Simulation summary

When an antimony dopant on a nitrogen site in V<sub>2</sub>N (P-31m, #162) (lowest-energy inequivalent site) is calculated with PBEsol on r2SCAN geometries (remark: not checked against measurements), the solution energy of Sb relative to bulk Sb and N<sub>2</sub> is 9.09 eV.
We ran HSE06-D3(BJ)//r2SCAN+rVV10 with a ωB97M-V cluster correction on the etch step (*O)3Si(CH3) + HF(g) + HF(g) → (*O)2SiF(CH3) + *OH + HF(g) (HF breaking the Si-O back bond, with a second HF as the proton's relay) on α-cristobalite SiO2(101) with 4.9 Si-CH3 per nm² (1.63 nm² cell) (remark: r2SCAN+rVV10 missed its lab check on barriers; a higher saddle may lie on the way; the saddle covers only a later part of the step; the saddle covers only part of the step) and found that its backward barrier from the surface-bound products is 0.07 eV.
When a pair made of a silicon dopant on a hafnium site and a missing oxygen atom in HfZrO<sub>4</sub> (Pc, #7) (O site, 2 Hf + 1 Zr neighbours at a mean 2.11 Å, net moment 1 μB at charge -1 and 0 μB at charge -2) is calculated with HISS + one-dimensional multiphonon theory with HSE06 coupling (remark: it has rearranged away from the named sites; such values missed their lab check badly, and real capture can be far faster), the direct multiphonon-emission cross section for conduction-band electron capture at 300 K, q = -1 is 2.6e-16 cm².
When randomly placed Ti atoms on Mo sites in Mo (Im-3m, #229) (defect-to-lattice-site ratio 6.0:100) is calculated with DFT (PBEsol), the ρ<sub>calc</sub> is 10.2 g/cc and the (V − V<sub>perfect</sub>)/V<sub>perfect</sub> at equal number of lattice sites (uncertainty ≥ 0.5 pp) is -0.1 %.
We ran G0W0@ωB97X-D3(BJ)//ωB97X-D3(BJ) on gaseous Al(OH)(Me-amd)2 (name: bis(N,N'-dimethylacetamidinato)(hydroxo)aluminium) and found that its IE of occupied level 1, numbered from the top with degenerate levels merged is 7.8 eV.
When a pair made of an aluminum dopant on a lanthanum site and a hafnium dopant on a lanthanum site in hexagonal La<sub>2</sub>O<sub>3</sub> (P-3m1, #164) (charge -1, atom: Al with 4 O at 1.77 to 1.84 Å, 1 Hf at 3.14 Å and 2 La at 3.23 Å, part of the defect) is calculated with PBEsol ΔSCF on r2SCAN geometries (remark: such values missed their lab check, which had only other elements), the Al 2p BE shift referenced to the aluminum-on-lanthanum defect with charge 0 is -0.22 eV.
We ran PBEsol on r2SCAN+rVV10 geometries on (0001)-oriented wurtzite Al<sub>0.67</sub>Sc<sub>0.33</sub>N between shorted (110)-oriented molybdenum electrodes (8 cation planes thick, ordered alloy with zigzag chains of the rarer cation, bcc Mo strained to fit the film, abrupt single-domain model, with Ta in place of the metal of the electrode's first plane at its top interface, polarized away from the top interface) (remark: not checked against measurements) and found that its top-interface electron Schottky barrier shift with respect to the unmodified interface is -0.26 eV.
We ran LAK on r2SCAN geometries on an In atom (bonded to 6 O; 3.96 Å from the defect) at interstitial H (charge +1; as a hydroxyl; nearest metals Zn at 2.5 Å, In at 2.6 Å, In at 2.6 Å, In at 3.3 Å and Zn at 3.4 Å) in amorphous In-Ga-Zn-O (In:Ga:Zn = 4:1:1) (remark: such values missed their lab check, which had only other elements; a learned potential made the glass) and found that its nuclear quadrupole interaction constant C_Q(¹¹⁵In) is 175 MHz.
When a free-standing (100) film of 6 cation layers cut from antipolar orthorhombic (Pbca) ZrO2 (indexed on a 10.1 × 5.3 × 5.1 Å cell, with 1 × (3 O replaced by 2 N) on each face per 27 Å² cell) is calculated with HSE06 on r2SCAN+rVV10 geometries (remark: not checked against measurements; the bare film is only metastable), the energy to replace 3 O of the bare film with 2 N, using NH<sub>3</sub> and producing H<sub>2</sub>O (negative if favored) is 4.499 eV and the ionization energy shift with respect to the bare film (referenced to the bulk band edge, average of both faces) is -1.80 eV.
When a niobium dopant on an aluminum site in Al<sub>8</sub>SbAs<sub>7</sub> (F-43m, #216) (ordered-alloy host, Wyckoff position 16e, coordinated by 4 As atoms (mean bond length 2.48 Å), elemental reservoirs) is calculated with HSE06 hybrid DFT (remark: a hybrid suits this metal reservoir poorly; not checked against measurements), the defect formation energy at mid-gap is 1.98 eV, the q minimizing the formation energy E<sub>f</sub>(q) at E<sub>F</sub> = E<sub>g</sub>/2 above the VBM is 0.00 e, the defect formation energy of the +1 charge state for E<sub>F</sub> at the valence band edge is 1.60 eV and the defect formation energy of the 0 charge state for E<sub>F</sub> at the valence band edge is 1.98 eV.
When a surface O atom (bonded to H and Ga, and to Al of the adsorbate; 0.2 Å below the adsorbate-free surface's top heavy atom; one of 2 alike) beside the adsorbed product of the step O-H* + AlMe2(OiPr) → O-AlMe(OiPr)* + CH4 on hydroxylated β-Ga2O3(010), with 5.8 terminal OH and 5.8 bridging OH per nm² (coverage 0.73 per nm²) is calculated with r2SCAN on r2SCAN+rVV10 geometries (remark: the product may have lower forms), the ground-state q<sub>Bader</sub>(O) is -1.34 e, the Bader atomic charge q(O) in the core-hole final state, hole charge counted is -0.89 e and the initial-state ΔBE(O 1s) range across like atoms (max − min) is 0.25 eV.
We ran binary-encounter-Bethe (BEB) theory on Hartree-Fock orbitals with an ωB97M-V threshold on gaseous PdF(acac) (name: (acetylacetonato)fluoropalladium) (remark: not checked against measurements) and found that its ⟨σ<sub>ion</sub> v⟩ for Maxwellian electrons at kT_e = 2 eV is 2.8e-16 m³/s, its ⟨σ<sub>ion</sub> v⟩ for Maxwellian electrons at kT_e = 3 eV is 2.3e-15 m³/s, its ⟨σ<sub>ion</sub> v⟩ for Maxwellian electrons at kT_e = 5 eV is 1.7e-14 m³/s and its ⟨σ<sub>ion</sub> v⟩ for Maxwellian electrons at kT_e = 10 eV is 1e-13 m³/s.
When an O atom (neighbours In at 2.06 Å (which has 6 O), In at 2.11 Å (5 O), In at 2.13 Å (7 O)) in indium gallium oxide (amorphous, 2 In per 1 Ga) (defect-free, melt-quenched sample 3, broadened by 1 eV, energy scale aligned to the experimental peak of ZnO) is calculated with r2SCAN with a full core hole (remark: not checked against measurements; a learned potential made the glass), the O K-edge σ<sub>abs</sub> at peak 1 of 2 is 1.01 Mb and the O K-edge XAS peak cross-section (peak 2 of 2) is 0.85 Mb.
We ran r2SCAN meta-GGA on Cl diffusion along the coincidence interface of Cu(111) with Al-terminated wurtzite AlN(0001) (near-coincidence 13:9 cell, rotated through 13.9°, AlN layer under -2.2% and -2.2% in-plane strain) (remark: this method missed its lab check; an idealized interface) and found that its E<sub>m</sub> of the Cl interstitial/interstitialcy along [-101] is 0.71 eV and its E<sub>m</sub> of the Cl interstitial/interstitialcy along [1-21] is 0.71 eV.
We ran r2SCAN meta-GGA on an O atom (bonded to 2 In and 1 Ga at 1.82 to 2.13 Å) in amorphous In-Ga-Zn oxide (In:Ga:Zn = 10:1:1) (defect-free, quenched sample 5) (remark: such values missed their lab check; a learned potential made the glass) and found that its ¹⁷O quadrupole coupling C_Q (eQV_zz/h) is 5.77 MHz and its η<sub>Q</sub> is 0.48.
We ran RPBE + harmonic transition-state theory on rescaled r2SCAN geometries and vibrations on boron diffusing interstitially in Ti<sub>2</sub>AlN (P6<sub>3</sub>/mmc, #194) (direction of maximum diffusivity, which lies in the (001) plane) (remark: not checked against measurements) and found that its log10 diffusivity (m²/s, T = 100 °C) is -19.4, its log10 diffusivity (m²/s, T = 400 °C) is -13.7, its log10 diffusivity (m²/s, T = 800 °C) is -11.1, its apparent activation energy of the diffusion coefficient at 400 °C is 0.95 eV and its base-10 logarithm of the Arrhenius prefactor for diffusion in m²/s at 400 °C is -6.6.